First-principles data

GGA-PBEsol gives Au3Ag2Sn2 (space group C2/m) a density of states within about 0.2 eV of the Fermi level of 0.356 states/eV per atom, a shear modulus (Hill average) of 15.13 GPa, a Young's modulus (Hill average) of 43.06 GPa, a Poisson's ratio (Hill average) of 0.423, a longitudinal speed of sound in a polycrystal of 2.950 km/s and a transverse speed of sound in a polycrystal of 1.079 km/s. HISS predicts that Np2Se5 (space group P42/nmc) has a largest spin moment on one atom of 2.996 μB. HSE gives monoclinic Mg3Al2SiO8 (space group Cm, no. 8) a mean distance from Al to its 6 nearest neighbours of 2.029 Å. MEAM (force field) gives the (110) surface of tetragonal Co2Ni (space group I4/mmm, no. 139) (3.4 Å slab) a surface energy of 1.91 J/m². r²SCAN gives the (100) surface of Rh3Ga (space group Pmmn) (4.4 Å film) a mean distance to the nearest neighbour of 2.605 Å, a distance between the film's outermost nuclei of 2.371 Å and a shortest distance between two atoms of 2.582 Å. r2SCAN+SOC gives the (110) surface of tetragonal BaLa2Zn3 (space group P4/mmm, no. 123) (8.0 Å slab) (remark: doubtful: it includes the strain energy of another functional's geometry) a surface energy of 0.69 J/m². SevenNet-0 (machine-learned potential) predicts that tetragonal Nb5Cr4Al (space group P4/mmm, no. 123) has an energy of formation of -0.04 eV per atom. GGA-PBEsol predicts that the (110) surface of AuBi (space group Fm-3m) (6.2 Å film) (remark: doubtful) has a density of states within about 0.2 eV of the Fermi level of 0.403 states/eV per atom.